Calculated properties

formula	space group	case	functional	mean distance to the nearest neighbour [Å]	distance between the film's outermost nuclei [Å]	shortest distance between two atoms [Å]
ZrTiSi	I4/mmm	(001) surface, 14.7 Å film	DFT (r2SCAN)	2.700	12.29	2.663